Computed values

According to DFT (PBE), a (111) film of Cu (film thickness ~10 Å) has a workfunction of 4.83 eV.
At the RPBE level, a (110) slab of CoNiAl2 in P4/mmm, No. 123 (8.0 Å thin film) shows a workfunction of 4.69 eV.
According to MS2, substitutional iodine on the sulfur site (IS) in a sheet of Ge4SSe3 (1 in every 4 substituted) has a workfunction of 4.20 eV.
According to DFT (PBEsol), a (0001) slab of Zr3CN in R-3, No. 148 (5.3 Å thin film) has a workfunction of 4.51 eV.
According to DFT (PBEsol), a (010) slab of NbW3 in Cmmm, No. 65 (9.0 Å thin film) has a workfunction of 4.76 eV.
According to DFT (PBE), a (11-20) film of Ni (≈8 Å thick, Ni → Fe substitution at the outermost Ni sites) has a workfunction of 3.83 eV.
At the DFT (PBEsol) level, the (10-10) surface of Ni2In3 in P-3m1 (11.3 Å film) shows a workfunction of 4.47 eV.
At the DFT (PBEsol) level, the (110) surface of Ti2GaAl in P4/mmm (6.0 Å film) shows a workfunction of 4.11 eV.
At the DFT (PBE) level, a (110) slab of beta-ZrSi (14.0 Å thin film) shows a workfunction of 2.71 eV.
At the DFT (PBE) level, a (001) slab of RhCu2 in I4/mmm, No. 139 (16.4 Å thin film) shows a workfunction of 4.52 eV.
According to DFT (r2SCAN), a (010) film of TiSi (≈9 Å thick, Si → C substitution at the outermost Si sites) has a workfunction of 2.81 eV.
According to DFT (r2SCAN), a (100) slab of D0a Cu3Al (4.2 Å thin film) has a workfunction of 4.69 eV.
According to DFT (PBEsol), a (11-20) film of CoAg (≈8 Å thick, Ag → Al substitution at the outermost Ag sites) has a workfunction of 4.32 eV.
At the DFT (PBEsol) level, a (001) film of GaAl4 (parent-cubic {311} orientation, thickness of about 12 Å, with replacement of the outermost aluminum by indium) shows a workfunction of 3.95 eV.
At the WC level, a (100) slab of Zr5CN4 in C2/m, No. 12 (4.7 Å thin film) shows a workfunction of 3.38 eV.
According to DFT (PBEsol), a (001) film of AuGa (≈9 Å thick, Ga → In substitution at the outermost Ga sites) (remark: doubtful) has a workfunction of 4.21 eV.